DFT results

r²SCAN gives orthorhombic Ir2Ta in Cmmm a bulk elastic modulus of 324 GPa. r²SCAN+rVV10 predicts that trigonal CsN6Zr5 in P-3m1 has a magnetic moment of 0.00 Bohr magnetons per atom. r²SCAN predicts that orthorhombic manganese monouranate in Cmmm has a magnetic moment of 0.83 Bohr magnetons per atom. r²SCAN predicts that monoclinic CrRh2Te4 in C2/m has a magnetic moment of 0.00 Bohr magnetons per atom. r²SCAN+rVV10 predicts that trigonal As6Ca20HgPbSe18Sn6 in P31m has a modulus of rigidity of 29 GPa and an elastic modulus (E) of 69 GPa. r²SCAN predicts that tetragonal La2O5S2Zr2 in I4/mmm has an atomic volume of 18.0 Å3/atom. r²SCAN gives Ir3O6(O2) in P21/c a bulk elastic modulus of 158 GPa. r²SCAN+U, quasi-harmonic to first order gives scheelite lutetium vanadate an average linear thermal expansion coefficient at room temperature (r2SCAN+U) of 6.7 10⁻⁶/K, a mean linear thermal expansion coefficient from 300 to 1000 K calculated with r2SCAN+U of 7.8 10⁻⁶/K, a mean Grüneisen coefficient at room temperature using Hubbard-corrected r2SCAN of 1.20 and an isochoric thermal pressure coefficient γV at room temperature from r2SCAN with a Hubbard U correction of 3.23 MPa/K. As measured, LuVO4 (zircon, I41/amd) has a linear thermal expansion coefficient of 6.34 10⁻⁶/K (298 to 1273 K, average over axes, high-temperature XRD). HSE06 predicts that orthorhombic BiMnS4Sb in Cmc2_1 has a computed direct band gap of 1.99 eV. GW (G₀W₀@r²SCAN) predicts that rhombohedral CaMgSe2 in R-3m (start: r²SCAN) has a computed electronic band gap of 4.40 eV. r²SCAN gives the (221) surface of ScCu2Al in Fm-3m an E_vac − EF of 3.53 eV. the study of a defect (r²SCAN+rVV10, against HSE06's band edges) predicts that a H interstitial defect in monoclinic As2S2W in Pc has a defect formation energy at mid-gap under the most favorable growth conditions of 1.65 eV. r²SCAN predicts that orthorhombic cadmium orthosilicate in Pnma has a magnetic moment of 0.00 Bohr magnetons per atom. r²SCAN predicts that hexagonal BeGe3Ni5(0001) surface in P6_3/mcm (ISPIN = 1) (remark: perhaps lowered by a distortion) has a surface formation energy of 1.14 J/m². r²SCAN predicts that monoclinic CsN18Sc2Si6W6 in C2/m has a formation enthalpy of -1.14 eV/atom. r²SCANh predicts that triclinic Lu15MgO40Ti7V in P1 has a crystallographic density Dx of 6.90 g cm⁻³. HSE06 predicts that monoclinic Ce2O6Zr in C2/c has a computed direct band gap of 3.60 eV. r²SCAN gives tetragonal LaO4Pa in I4_1/amd a crystallographic density Dx of 8.56 g cm⁻³, an E_hull (compound itself excluded from the hull) of 36 meV atom⁻¹ and a cohesion energy of 7.56 eV/atom. r²SCAN+rVV10 predicts that Fr2O in Fd-3m has a modulus of rigidity of 8 GPa and an elastic modulus (E) of 21 GPa. r²SCAN predicts that tetragonal IrO6TiV in P-42_1m has a computed direct band gap of 0.29 eV. the study of doping limits (r²SCAN, against HSE06's band edges) predicts that Ba3O2(O2) in Cmcm has a p-type doping limit above the VBM of 0.09 eV. QSGW with the vertex gives PbTiO4 in P2/c a quasiparticle band gap from QSGW including vertex corrections of 3.82 eV and a minimum direct band gap from QSGW with vertex corrections of 4.11 eV. r²SCAN+rVV10 gives monoclinic Nb2Se4Sr in P2_1/m a magnetic moment of 0.00 Bohr magnetons per atom. DD-r²SCANH with spin-orbit coupling gives ZrGeO4 in I41/a an excess of the smallest direct bandgap over the fundamental bandgap at the DD-r2SCANH level of 0.16 eV. r²SCAN predicts that monoclinic Cu2RaS4Th(201) surface in Cm (remark: may be polar) has a surface formation energy of 0.54 J/m². r²SCAN+rVV10 gives the (010) surface of Al5As3S3 in I212121 (remark: may be polar) a surface formation energy of 1.06 J/m². r²SCAN predicts that the (10-14) surface of RbDyTe2 in R-3m (remark: 4f levels left out) has an E_vac − E_VBM of 4.62 eV. r²SCAN gives monoclinic AsBi3O6 in C2/m a crystallographic density Dx of 8.08 g cm⁻³, an E_hull (compound itself excluded from the hull) of 73 meV atom⁻¹ and a cohesion energy of 3.92 eV/atom. r²SCAN gives orthorhombic lead metaborate in Pccn a formation enthalpy of -2.24 eV/atom. In experiments on PbB2O4 (phase not stated), the formation enthalpy is -1550 kJ/mol. r²SCAN gives orthorhombic Ac5InNi2Pd2 in Cmcm an atomic volume of 28.9 Å3/atom. r²SCAN+rVV10 gives monoclinic S2SeY2 in C2/c a computed electronic band gap of 2.56 eV. r²SCAN gives interstitial H in Mn3Fe9Sn8 in R-3m a binding energy (BE) of one additional H atom of 0.14 eV, a change in cell volume induced by one extra hydrogen atom of -1.2 Å^3, a Δμ_tot of the cell upon incorporation of a single H atom of -0.52 Bohr magnetons and a loss of net moment upon insertion of a single hydrogen atom of 0.52 Bohr magnetons.